Calculated properties

amorphous ternary oxide containing gallium and zinc in a mole ratio of 2 to 1, Ga atom (bonded to 4 O; 3.36 Å from the defect) at interstitial H (charge -1; as H on metal; nearest metals Zn at 1.7 Å, Ga at 1.7 Å, Ga at 3.2 Å, Ga at 3.3 Å and Ga at 3.4 Å) | r2SCAN meta-GGA (remark: such values missed their lab check; a learned potential made the glass; usually not the lowest form at this charge; includes a lasting rearrangement of the glass) | quadrupole coupling C_Q of ⁷¹Ga 24.0 MHz | field-gradient asymmetry η 0.54
amorphous Ga-Zn oxide (Ga:Zn = 5:1), Ga atom (bonded to 5 O; 3.38 Å from the defect) at an O vacancy with one H 4.0 Å away (charge +1; as H on metal; the missing O was bonded to 3 Ga; the metals nearest to the vacant site are Ga at 1.7 Å, Ga at 2.1 Å, Ga at 2.4 Å, Ga at 3.0 Å and Ga at 3.4 Å) | r2SCAN meta-GGA (remark: such values missed their lab check; a learned potential made the glass; includes a lasting rearrangement of the glass) | quadrupole coupling C_Q of ⁷¹Ga -13.7 MHz | field-gradient asymmetry η 0.44
amorphous ternary oxide containing indium and gallium in a mole ratio of 1 to 5, Ga atom (bonded to 4 O at 1.77 to 1.88 Å), defect-free, quenched sample 4 | r2SCAN meta-GGA (remark: such values missed their lab check; a learned potential made the glass) | quadrupole coupling C_Q of ⁷¹Ga -16.3 MHz | field-gradient asymmetry η 0.44
amorphous oxide with a metal composition of In:Ga:Zn = 2:3:1, Ga atom (bonded to 5 O at 1.87 to 2.12 Å), defect-free, quenched sample 4 | HSE06 on r²SCAN geometries (remark: such values missed their lab check; a learned potential made the glass) | quadrupole coupling C_Q of ⁷¹Ga 12.9 MHz
amorphous Ga2O3, Ga atom (bonded to 4 O; 3.37 Å from the defect) at an O vacancy (charge 0; the missing O was bonded to 3 Ga; nearest metals Ga at 1.4 Å, Ga at 1.7 Å, Ga at 2.5 Å, Ga at 3.3 Å and Ga at 3.4 Å) | HSE06 on r²SCAN geometries (remark: such values missed their lab check; a learned potential made the glass) | quadrupole coupling C_Q of ⁷¹Ga 21.2 MHz
low-density amorphous InGaZnO4 (5.53 g/cm³), Ga atom (bonded to 4 O; 3.36 Å from the defect) at an O vacancy (charge 0; the missing O was bonded to 2 In and 2 Ga; nearest metals Ga at 1.8 Å, In at 1.9 Å, Ga at 2.4 Å, In at 2.6 Å and Ga at 3.4 Å) | LAK on r²SCAN geometries (remark: such values missed their lab check; a learned potential made the glass) | quadrupole coupling C_Q of ⁷¹Ga -19.1 MHz
amorphous In-Ga-Zn oxide (In:Ga:Zn = 1:4:1), Ga atom (bonded to 4 O; 3.84 Å from the defect) at interstitial H (charge -1; as H on metal; nearest metals Ga at 1.8 Å, In at 1.9 Å, Ga at 2.8 Å, Ga at 3.0 Å and Zn at 3.2 Å) | r2SCAN meta-GGA (remark: such values missed their lab check; a learned potential made the glass; usually not the lowest form at this charge) | quadrupole coupling C_Q of ⁷¹Ga -11.4 MHz | field-gradient asymmetry η 0.56
amorphous ternary oxide containing indium and gallium in a mole ratio of 1 to 2, Ga atom (bonded to 5 O; 3.50 Å from the defect) at an O vacancy (charge +2; the missing O was bonded to 3 Ga; nearest metals Ga at 1.9 Å, Ga at 2.2 Å, Ga at 2.6 Å, In at 2.8 Å and Ga at 3.1 Å) | HSE06 on r²SCAN geometries (remark: such values missed their lab check; a learned potential made the glass; includes a lasting rearrangement of the glass) | quadrupole coupling C_Q of ⁷¹Ga 17.3 MHz
amorphous Ga-Zn oxide (Ga:Zn = 1:5), Ga atom (bonded to 4 O at 1.84 to 1.89 Å), defect-free, quenched sample 4 | r2SCAN meta-GGA (remark: such values missed their lab check; a learned potential made the glass) | quadrupole coupling C_Q of ⁷¹Ga 11.1 MHz | field-gradient asymmetry η 0.49
amorphous ternary oxide containing indium and gallium in a mole ratio of 1 to 1, Ga atom (bonded to 4 O; 2.92 Å from the defect) at interstitial H (charge -1; as a hydroxyl; nearest metals Ga at 2.6 Å, In at 2.7 Å, In at 2.9 Å, In at 2.9 Å and Ga at 2.9 Å) | LAK on r²SCAN geometries (remark: such values missed their lab check; a learned potential made the glass; metals trap two of the electrons, and in HSE06 such forms are almost never as stable as charge +1) | quadrupole coupling C_Q of ⁷¹Ga -34.3 MHz
amorphous oxide with a metal composition of In:Ga:Zn = 2:1:2, Ga atom (bonded to 4 O; 3.74 Å from the defect) at interstitial H (charge -1; as H on metal; nearest metals Zn at 1.7 Å, Zn at 1.7 Å, In at 3.2 Å, In at 3.2 Å and Zn at 3.5 Å) | r2SCAN meta-GGA (remark: such values missed their lab check; a learned potential made the glass; usually not the lowest form at this charge) | quadrupole coupling C_Q of ⁷¹Ga 17.7 MHz | field-gradient asymmetry η 0.31
amorphous ternary oxide containing gallium and zinc in a mole ratio of 1 to 1, Ga atom (bonded to 4 O; 3.42 Å from the defect) at an O vacancy holding two H (charge 0; as two H on metals; the missing O was bonded to 2 Ga and 1 Zn; nearest metals Ga at 1.8 Å, Ga at 2.1 Å, Zn at 2.1 Å, Ga at 3.5 Å and Zn at 3.7 Å) | LAK on r²SCAN geometries (remark: such values missed their lab check; a learned potential made the glass) | quadrupole coupling C_Q of ⁷¹Ga 15.2 MHz
amorphous oxide with a metal composition of In:Ga:Zn = 2:1:1, Ga atom (bonded to 4 O; 2.80 Å from the defect) at interstitial H (charge +1; as a hydroxyl; nearest metals Ga at 2.4 Å, Ga at 2.6 Å, Ga at 2.8 Å, In at 3.1 Å and Zn at 3.1 Å) | HSE06 on r²SCAN geometries (remark: such values missed their lab check; a learned potential made the glass) | quadrupole coupling C_Q of ⁷¹Ga 21.4 MHz
amorphous ternary oxide containing indium and gallium in a mole ratio of 3 to 1, Ga atom (bonded to 5 O; 2.45 Å from the defect) at an O vacancy holding one H (charge +1; as H on metal; the missing O was bonded to 3 In and 1 Ga; nearest metals In at 2.1 Å, In at 2.1 Å, Ga at 2.4 Å, In at 2.6 Å and In at 3.6 Å) | r2SCAN meta-GGA (remark: such values missed their lab check; a learned potential made the glass) | quadrupole coupling C_Q of ⁷¹Ga 38.0 MHz | field-gradient asymmetry η 0.13
amorphous Ga-Zn oxide (Ga:Zn = 1:2), Ga atom (bonded to 4 O; 3.80 Å from the defect) (the higher in coupling of 2 such) at an O vacancy with one H 3.9 Å away (charge -1; as H on metal; the missing O was bonded to 4 Zn; the metals nearest to the vacant site are Zn at 1.6 Å, Zn at 1.8 Å, Zn at 1.9 Å, Zn at 2.1 Å and Zn at 2.9 Å) | HSE06 on r²SCAN geometries (remark: such values missed their lab check; a learned potential made the glass; it may ionize in a larger cell; metals trap two of the electrons, and in HSE06 such forms are almost never as stable as charge +1) | quadrupole coupling C_Q of ⁷¹Ga 14.0 MHz